First-principles data

Within PBEsol, trigonal InBP2 (P3m1, No. 156) is found to have a lowest Γ-point phonon frequency excluding acoustic modes (imaginary reported as negative) of 33.65 cm^-1.
Within r2SCAN, monoclinic AuAgTe (C2/m, No. 12) (remark: doubtful: it relaxed to a cell whose proportions differ from the given one's by over 8%) is found to have a lowest Γ-point phonon frequency excluding acoustic modes (imaginary reported as negative) of 11.26 cm^-1.
Within EAM (force field), Co4PdNi (P3m1) is found to have a lowest Γ-point phonon frequency excluding acoustic modes (imaginary reported as negative) of 56.71 cm^-1.
Within PET-OMAD-S (machine-learned potential), SnGeBi2Se5 (Cm) is found to have a lowest Γ-point phonon frequency excluding acoustic modes (imaginary reported as negative) of -72.96 cm^-1.
Within PET-OMAD-S (machine-learned potential), BaAgAsTe3 (P21/m) is found to have a lowest Γ-point phonon frequency excluding acoustic modes (imaginary reported as negative) of 31.76 cm^-1.
Within PET-MAD-S 1.6 (machine-learned potential), tetragonal ordered MgSe0.8Te0.2 (I-4m2, No. 119) is found to have a lowest Γ-point phonon frequency excluding acoustic modes (imaginary reported as negative) of 49.07 cm^-1.
Within PBEsol, hexagonal Al3IrHf3Si2 (P-62m, No. 189) is found to have a lowest Γ-point phonon frequency excluding acoustic modes (imaginary reported as negative) of 69.47 cm^-1.
Within PET-OMat-S (machine-learned potential), hexagonal GaIrSc (P-62m, No. 189) is found to have a lowest Γ-point phonon frequency excluding acoustic modes (imaginary reported as negative) of 74.25 cm^-1.
PtNi8 (I4/mmm) was studied in PET-OMat-S (machine-learned potential), where its lowest Γ-point phonon frequency excluding acoustic modes (imaginary reported as negative) equals 133.3 cm^-1.
Within SevenNet-l3i5 (machine-learned potential), tetragonal SnAgBa (P4/nmm, No. 129) is found to have a lowest Γ-point phonon frequency excluding acoustic modes (imaginary reported as negative) of 29.21 cm^-1.
monoclinic Sn2Ni3CuSb (Cm, No. 8) was studied in PBEsol, where its lowest Γ-point phonon frequency excluding acoustic modes (imaginary reported as negative) equals 83.36 cm^-1.
Within Stillinger-Weber (force field), CdZn3S3Te (Cm) is found to have a lowest Γ-point phonon frequency excluding acoustic modes (imaginary reported as negative) of 76.84 cm^-1.
orthorhombic AlGa2Ru3 (Cmmm, No. 65) was studied in PET-OMAD-S (machine-learned potential), where its lowest Γ-point phonon frequency excluding acoustic modes (imaginary reported as negative) equals 83.93 cm^-1.
Li2ZnGeO4 (Pmn21) was studied in rigid-ion Morse (force field), where its lowest Γ-point phonon frequency excluding acoustic modes (imaginary reported as negative) equals 101.7 cm^-1.
trigonal CoSrAsO6 (P312, No. 149) was studied in PET-OMat-S+D3(BJ) (machine-learned potential), where its lowest Γ-point phonon frequency excluding acoustic modes (imaginary reported as negative) equals 126.1 cm^-1.
Within rVV10, rhombohedral SnZrHfS6 (R3, No. 146) is found to have a lowest Γ-point phonon frequency excluding acoustic modes (imaginary reported as negative) of 38.05 cm^-1.
ScNiSn (F-43m) was studied in PET-OMat-S (machine-learned potential), where its lowest Γ-point phonon frequency excluding acoustic modes (imaginary reported as negative) equals 155.8 cm^-1.
monoclinic Ni7Pt5 (C2/m, No. 12) was studied in SevenNet-0 (machine-learned potential), where its lowest Γ-point phonon frequency excluding acoustic modes (imaginary reported as negative) equals 58.24 cm^-1.
tetragonal Ni4Fe3Mn3 (P4/mmm, No. 123) was studied in PET-OMat-S (machine-learned potential), where its lowest Γ-point phonon frequency excluding acoustic modes (imaginary reported as negative) equals 69.89 cm^-1.
Within EAM (force field), tetragonal Cu2Pt3W (P4/mmm, No. 123) (remark: doubtful: it relaxed to a cell whose proportions differ from the given one's by over 8%) is found to have a lowest Γ-point phonon frequency excluding acoustic modes (imaginary reported as negative) of 56.41 cm^-1.
Within PET-OMAD-S (machine-learned potential), Pd2AuCu3 (P4/mmm) is found to have a lowest Γ-point phonon frequency excluding acoustic modes (imaginary reported as negative) of 89.94 cm^-1.
Within PET-OMAD-S (machine-learned potential), tetragonal RhZr2Mg (P4mm, No. 99) is found to have a lowest Γ-point phonon frequency excluding acoustic modes (imaginary reported as negative) of 122.6 cm^-1.
Within PBEsol, orthorhombic PtRu6Ta5 (Immm, No. 71) is found to have a lowest Γ-point phonon frequency excluding acoustic modes (imaginary reported as negative) of 75.89 cm^-1.
Within PBEsol, monoclinic VTi3C2N2 (Cm, No. 8) is found to have a lowest Γ-point phonon frequency excluding acoustic modes (imaginary reported as negative) of 201.2 cm^-1.